DFT results

ZrVN2 [P-3m1, trigonal]; SevenNet-l3i5 (machine-learned potential); elastic constant C44: 88.81 GPa; Poisson's ratio (Hill average): 0.351; longitudinal speed of sound in a polycrystal: 8.190 km/s; transverse speed of sound in a polycrystal: 3.919 km/s; elastic Debye temperature: 593.2 K
HfWTi2O8 [Pmmm], +0.8% biaxial strain in the (001) plane; PBEsol; energy relative to the unstrained cell: 2.267 meV/atom; mean in-plane stress, positive in tension: 4.448 GPa
Pt6PbSb [P4/mmm, tetragonal], -0.75% uniaxial strain parallel to [110]; PBE (remark: doubtful); density of states within about 0.2 eV of the Fermi level: 0.522 states/eV per atom
Fe2PdNi [P4/mmm]; PBEsol; density: 9.376 g/cm³; mean distance to the nearest neighbour: 2.490 Å; lattice constant a: 3.035 Å; lattice constant c: 15.97 Å; mean distance from the Pd site to its 14 nearest neighbours: 2.745 Å
B2 CoAl [Pm-3m, cubic], in the CoFe lattice; PBEsol (remark: without LO-TO splitting); highest zone-center phonon frequency: 354 cm-1
Hf3ZrSe8 [C2/m], -1% biaxial strain in the (100) plane; r²SCAN+D3(BJ); lattice constant a: 12.44 Å; lattice constant b: 7.436 Å; lattice constant c: 6.435 Å; density: 7.022 g/cm³; mean distance to the nearest neighbour: 2.656 Å; shortest distance from Hf to its first shell of neighbours: 2.654 Å
monoclinic ZrO2, under biaxial strain of -1.6% in the (010) plane; MACE-MPA-0 (machine-learned potential); energy relative to the unstrained cell: 4.832 meV/atom; mean in-plane stress, positive in tension: -3.894 GPa
Sr3VMnO8 [R3m, rhombohedral], under biaxial strain of +1% in the (0001) plane; PBEsol; hole mass (harmonic mean over directions): 3.457 m_e; largest spin moment on one atom: 1.582 μB; energy relative to the unstrained cell: 0.910 meV/atom; mean in-plane stress, positive in tension: 1.290 GPa